2H-WSe2 (space group #194), V_Se–H_i complex, 2H polytype, at the measured lattice, charge +1, C3v symmetry, local vibrational mode: the 2nd highest of 2, 2-fold degenerate
functional: RPBE
harmonic wavenumber: 801 cm-1

Cl_O in a-InGaZnO4 (cooling rate 3 K/ps), at an O site originally bonded to Zn at 1.98 Å, In at 2.15 Å, In at 2.17 Å, In at 2.19 Å, Fermi level at the conduction band minimum, against ½Cl2 and ½O2
functional: DFT (r2SCAN)
remark: a learned potential made the glass; not checked against measurements; one site in one model
formation energy (charge +1): 1.79 eV

amorphous ternary oxide containing indium and zinc in a mole ratio of 1 to 1, O atom (of those within 4 Å) whose 1s level changes most at an O vacancy holding one H (charge -1; with two electrons trapped on metals)
functional: DFT (r2SCAN)
remark: such values missed their lab check; a learned potential made the glass; most sites may ionize in a larger cell; some sites aren't minima in HSE06; most sites are probably less stable than at charge +1
size of the quadrupole coupling C_Q of ¹⁷O (mean over 5 sites): 3.00 MHz
size of the quadrupole coupling C_Q of ¹⁷O (lowest of 5 sites): 2.53 MHz
size of the quadrupole coupling C_Q of ¹⁷O (highest of 5 sites): 3.38 MHz
scatter (1σ) of the size of the quadrupole coupling C_Q of ¹⁷O (over 5 sites): 0.37 MHz

HfO2/SiO2 on Si(001) (model 2), Si atom (bonded to 3 Si at 2.35 to 2.38 Å; 0.0 Å from the defect's centre; 0.4 Å into the Si from the Si/SiO2 interface at the channel's upper face) at a Si dangling bond (backed by three Si) (charge -1; 0.4 Å into the Si from the Si/SiO2 interface at the channel's upper face) in a stack
functional: r²SCAN ΔSCF on HSE06 geometries
remark: atoms' shifts narrowly missed their lab check; one small model of the interface; the frozen core made Si's shifts 12% too large in test molecules
core-level Si 2p binding-energy shift (relative to the mean line inside the Si without the defect): -1.34 eV

CH2CH2OH on the (111) surface of copper
functional: RPBE//rev-vdW-DF2
remark: the same calculation in rev-vdW-DF2 missed its lab check
formation energy (against CH4(g), H2O(g) and H2(g)): 3.24 eV

alpha-Ga2O3 (space group #167), vacancy on O's site, charge +2, no free-carrier scattering, 1e20 defects/cm³, averaged over directions
functional: PBEsol (partly with r²SCAN force constants) + T-matrix and Boltzmann transport
remark: the same calculation in r2SCAN missed its lab check on dopants that give free carriers; the defect's scattering is probably a little low; the change in the bonds probably reaches beyond the atoms calculated; a lower structure may have been missed; this charge state may not be the stable one
lattice thermal conductivity at 300 K (free paths limited by boundaries to 20 nm): 5.18 W/(m K)
lattice thermal conductivity at 300 K (free paths limited by boundaries to 100 nm): 7.66 W/(m K)
lattice thermal conductivity at 300 K (free paths limited by boundaries to 1000 nm): 11.0 W/(m K)

adsorbate-free monoclinic ZrO2(-111) surface, ordered monolayer of the carboxylic acid C7H6O2 (R-COOH → RCOO* + H*, R = phenyl, H* on a surface anion), 2.25 molecules per nm², 1 per cell
functional: rev-vdW-DF2
remark: not checked against measurements
reaction energy per molecule (from the uncoated surface and the gas, negative if favourable): -2.60 eV
reaction energy per area (from the uncoated surface and the gas, negative if favourable): -5.9 eV/nm²

amorphous InGaZnO_x (In/Ga/Zn molar ratio 1/1/4), O atom (bonded to 1 In and 3 Zn; 2.70 Å from the defect) at interstitial H (charge -1; as a hydroxyl; nearest metals Zn at 2.5 Å, In at 2.5 Å, Zn at 2.6 Å, Zn at 2.6 Å and In at 2.7 Å)
functional: DFT (r2SCAN)
remark: not checked against measurements; a learned potential made the glass; it may ionize in a larger cell; metals trap two of the electrons, and in HSE06 such forms are almost never as stable as charge +1; includes a lasting rearrangement of the glass; without the cell's charged background, about 0.2 eV higher per unit of positive charge; with the core hole its sign may differ
initial-state O 1s binding-energy shift (relative to its element's mean in the defect-free film): 0.01 eV
initial-state O 1s binding-energy shift (relative to the same atom without the defect): 0.06 eV